First-principles data

[ωB97X-D3(BJ)] gaseous COS⁻, doublet, anion of: carbonyl sulfide (remark: the ion is at best metastable): internuclear separation R(C–O) = 1.205 Å, internuclear separation R(C–S) = 1.697 Å, oxygen–carbon–sulfur angle = 136 degrees
[HSE06 (relaxed in HSE06)] F_O defect in a-In-Ga-Zn-O with a cation ratio of In:Ga:Zn = 5:1:6, E_F at CBM, vs. ½F₂ and ½O₂, original O-site coordination: 1 Ga (1.82 Å) + 2 In (2.15, 2.16 Å) (remark: a learned potential made the glass; not checked against measurements; one site in one model; may include the glass's own relaxation): E^f (q = +1) = -0.95 eV, E^f (q = -1) = 1.78 eV
[DFT (r2SCAN)] wurtzite Al₀.₇₅Sc₀.₂₅N with 12.5% Gd on the cation sublattice, fully relaxed, single Al₃₀Sc₁₂Gd₆N₄₈ SQS, single domain (remark: not checked against measurements): second-order elastic constant C11 = 269 GPa, second-order elastic constant C12 = 140 GPa, second-order elastic constant C13 = 123 GPa, second-order elastic constant C33 = 211 GPa, second-order elastic constant C44 = 91 GPa
[optB88-vdW//rev-vdW-DF2] surface step HI* + O* → OH* + I* over Al/Rh-terminated RhAl(110) (remark: not checked against measurements): surface reaction energy ΔE, each adsorbate in its own cell = -1.38 eV
[scalar-relativistic LDA] an isolated pair of neutral Sc and Cs atoms, lowest electronic state found, head-on collision, by centre-of-mass energy (remark: not checked against measurements): minimum interatomic separation R_min in a collision at 1 eV = 2.271 Å, minimum interatomic separation R_min in a collision at 3 eV = 2.069 Å, minimum interatomic separation R_min in a collision at 10 eV = 1.787 Å, minimum interatomic separation R_min in a collision at 30 eV = 1.494 Å, minimum interatomic separation R_min in a collision at 100 eV = 1.158 Å, minimum interatomic separation R_min in a collision at 300 eV = 0.875 Å
[HSE06 on r2SCAN geometries] amorphous Ga₂O₃, O atom (bonded to 3 Ga; 3.34 Å from the defect) at interstitial H (charge -1; as a hydroxyl; nearest metals Ga at 2.6 Å, Ga at 2.6 Å, Ga at 2.8 Å, Ga at 2.8 Å and Ga at 2.9 Å) (remark: such values missed their lab check; a learned potential made the glass; metals trap two of the electrons, and in HSE06 such forms are almost never as stable as charge +1): ¹⁷O quadrupole coupling C_Q (eQV_zz/h) = 4.74 MHz
[CCSD(T)//ωB97X-D3(BJ)] gas-phase abstraction pathway from AlF₃ + CH₃ to AlF₂ + CH₃F (remark: the same calculation in ωB97M-V missed its lab check on activation energies): enthalpy of activation at 298 K (doublet pathway, from separated reactants) = 214.3 kJ/mol
[DFT (r2SCAN)] InP in F-43m, in shear on (111) along [11-2], other stresses relaxed (remark: on a coarse k-mesh that may miss the band edges): energy gap E_g at the strain of maximum r2SCAN stress = 0.00 eV
[DFT (PBEsol)] supported Ni_5 cluster on bare θ-TaN(0001), Ta-terminated, lowest-energy 2D structure, lying flat: minimum Ni–Ni distance within the cluster = 2.60 Å, shortest distance to a surface Ta atom = 2.40 Å, q_B(cluster) = -2.46 e, total Hirshfeld spin moment of the cluster = 0.0 Bohr magnetons, E_adh (vs. isolated cluster at its as-adsorbed geometry, positive if bound) = 18.67 eV
[ωB97M-V//ωB97X-D3(BJ)] gas-phase dissociative ionization e⁻ + InMe(SMe) → In(SMe) + CH3⁺ + 2 e⁻ (remark: not checked against measurements): thermodynamic threshold (T = 0 K) = 10.64 eV
[r2SCAN+rVV10] bare Si(001) slab with the (2×1) reconstruction, band of the antisymmetric Ge-H stretch of GeH2 bonded to Ge (one mode per cell) at the reacting site after the step Ge2H6(g) → Ge2H5* + H* (at neighbouring atoms of two dimers in one row (bare Si and bare Si)), cell area 2.4 nm² (remark: not checked against measurements; this method's intensities are noisy on Si and Ge, and weak ones by twofold or more; the product may have lower forms): infrared intensity I_⊥ (per cell, field perpendicular to the surface plane) = 1.5 km/mol
[binary-encounter-Bethe (BEB) theory on Hartree-Fock orbitals with an ωB97M-V threshold] gaseous P(iPr)Cl2, name: dichloro(isopropyl)phosphine (remark: not checked against measurements): Maxwellian-averaged ionization rate coefficient at an electron temperature of 2 eV = 3.4e-16 m³/s, Maxwellian-averaged ionization rate coefficient at an electron temperature of 3 eV = 3e-15 m³/s, Maxwellian-averaged ionization rate coefficient at an electron temperature of 5 eV = 2.1e-14 m³/s, Maxwellian-averaged ionization rate coefficient at an electron temperature of 10 eV = 1.1e-13 m³/s
[DFT (r2SCAN)] amorphous In-Ga-Zn-O (In:Ga:Zn = 4:1:1), O atom (bonded to 2 In, 1 Ga and 1 Zn at 1.87 to 2.24 Å), defect-free quenched configuration #4 (remark: such values missed their lab check; a learned potential made the glass): ¹⁷O quadrupole coupling C_Q (eQV_zz/h) = 1.95 MHz, η_Q = 0.32
[PBE0-D3(BJ)/SMD//B3LYP-D4] aqueous Y-O scission with HCl as the etching species (YF₂(H₂O)-OY(OH)₂(H₂O) cluster for Y₂O₃), 3 extra explicit H2O, [preassociated etchant] = 1 M, via initial coordination of the entering group to the metal (remark: this method missed its lab check; in ωB97M-V/SMD it lies below a neighboring minimum, so is no barrier from that side; includes the metal's uptake of water; the metal may hold too few waters; forms with a further bridge, which can be much lower, were left out): Gibbs free energy of TS2 (Y–O bond cleavage) relative to the separated reactants at 25 °C = -90.1 kJ/mol
[detailed balance with unit sticking on optB88-vdW//rev-vdW-DF2] Al(CH3CH(CH2)CH3)2I adsorbed on Al-terminated γ-TiAl(110) (remark: the same calculation in rev-vdW-DF2 missed its lab check on binding energies; some starts fell apart, so it may be short-lived): common logarithm of the desorption rate coefficient k_des in s⁻¹ at 200 °C = 2.7, common logarithm of the desorption rate coefficient k_des in s⁻¹ at 300 °C = 5.5, common logarithm of the desorption rate coefficient k_des in s⁻¹ at 400 °C = 7.5
[hybrid DFT (HSE06)] an N vacancy near the interface of pseudomorphic Al0.25Ga0.75N on GaN(0001), 1.0 Å into the Al0.25Ga0.75N from interface 1, the Ga face, (0001), of GaN against Al0.25Ga0.75N, at a site bonded to 4 Ga (remark: one site in one model; this method missed its lab check): A_iso(69Ga) of the atom with the highest spin population, q = 0 = 772.6 MHz
[rev-vdW-DF2] surface reaction CHNH_ads → HCN_ads + H_ads on TiN(100), N/Ti termination (remark: not checked against measurements): surface reaction energy ΔE, each adsorbate in its own cell = 0.96 eV
[r2SCAN with semicore states] amorphous In-Ga-Zn oxide (In:Ga:Zn = 2:1:2), Zn atom (bonded to 4 O at 1.91 to 2.03 Å), defect-free, quenched sample 3 (remark: such values missed their lab check; a learned potential made the glass): C_Q (e²qQ/h) of ⁶⁷Zn = 8.2 MHz
[HSE06+rVV10 on r2SCAN+rVV10 geometries] one Sb atom on free-standing pristine monolayer 1H-MoTe2 (remark: the same calculation in r2SCAN+rVV10 missed its lab check): E_ads at the most favorable site, referenced to the isolated atom, positive for binding = 0.49 eV, energy of the transition state for crossing the sheet, with the free atom as zero = 1.91 eV
[r2SCAN+rVV10] lanthanum-doped ZrO₂ in the polar Pca2_1 phase, La on 6.25% of cation sites with compensating V_O on 1.56% of O sites, (111) film with ε_xx = ε_yy = -2% in the film plane, one quasirandom Zr₃₀La₂O₆₃ supercell, monodomain, index 1 for the long axis, index 3 for the polarization direction relative to fluorite (remark: not checked against measurements): piezoelectric stress coefficient e33 = -2.04 C/m², piezoelectric stress coefficient e31 = -1.11 C/m², piezoelectric stress coefficient e32 = -2.21 C/m², piezoelectric stress coefficient e15 = -0.16 C/m², piezoelectric stress coefficient e24 = 0.71 C/m²
[LAK on r2SCAN geometries] amorphous In-Ga-O with In:Ga = 1:2, O atom (bonded to 1 In and 2 Ga; 3.05 Å from the defect) at an O vacancy (charge 0; the missing O was bonded to 4 Ga; nearest metals Ga at 1.8 Å, Ga at 2.1 Å, Ga at 2.3 Å, Ga at 2.3 Å and Ga at 3.2 Å) (remark: such values missed their lab check; a learned potential made the glass): ¹⁷O quadrupole coupling C_Q (eQV_zz/h) = 5.27 MHz
[harmonic transition-state theory on RPBE//rev-vdW-DF2] reaction Rh(C2H4)2(Cp)* + H* → Rh(C2H4)2* + CpH* on Rh(111) (remark: only an estimate, as no saddle converged): log10 k_fwd (s⁻¹ per site, unit coverages) at 200 °C = 6.6, log10 k_fwd (s⁻¹ per site, unit coverages) at 300 °C = 7.8, log10 k_fwd (s⁻¹ per site, unit coverages) at 400 °C = 8.6, common logarithm of the rate constant of the back reaction in s⁻¹ per site, at 300 °C and unit coverages = 2.0
[B3LYP-D4/C-PCM] second intermediate species formed as HF splits the gallium–arsenic bond of Ga(OH)₂(H₂O)-AsH₂ (a cluster mimicking GaAs) in aqueous solution, 3 further explicit waters, etchant at 1 mol/L, a path on which the metal first binds the new group; at this point: with the bond whole and a new group other than water on the metal: Ga–As(leaving group) distance = 2.724 Å, internuclear separation R(Ga–F) of the new bond = 1.838 Å, new bond–leaving group bond angle = 89 degrees
[DFT (PBEsol)] polar orthorhombic Hf₀.₅Zr₀.₅O₂ (space group Pca2_1) with 12.5% of the cations replaced by La and 12.5% by Nb, unstressed, a single quasi-random Hf₁₂Zr₁₂La₄Nb₄O₆₄ supercell, uniform P reversal in which polar and spacer layers trade places (remark: not checked against measurements): energy barrier for polarization reversal = 15.1 meV per formula unit, total energy change on polarization reversal with the dopant configuration frozen = -14.2 meV per formula unit, half the switched polarization along c = 48.7 μC cm⁻²